Computed values

Ba4In6O13 in Iba2 by DFT-r2SCAN → mean on-site interatomic force constant (IFC) for Ba 106 N/m, mean on-site interatomic force constant (IFC) for In 270 N/m, mean on-site interatomic force constant (IFC) for O 149 N/m
As2HfMnO8 in I-4m2 by r2SCAN+U → mean on-site interatomic force constant (IFC) for Mn 132 N/m, mean on-site interatomic force constant (IFC) for Hf 330 N/m, mean on-site interatomic force constant (IFC) for As 790 N/m, mean on-site interatomic force constant (IFC) for O 275 N/m
B4Mn2W in Immm by DFT-r2SCAN → mean on-site interatomic force constant (IFC) for W 302 N/m, mean on-site interatomic force constant (IFC) for Mn 232 N/m, mean on-site interatomic force constant (IFC) for B 244 N/m
FInO5Se2 in C222_1 by DFT-r2SCAN → mean on-site interatomic force constant (IFC) for In 275 N/m, mean on-site interatomic force constant (IFC) for Se 522 N/m, mean on-site interatomic force constant (IFC) for O 236 N/m, mean on-site interatomic force constant (IFC) for F 101 N/m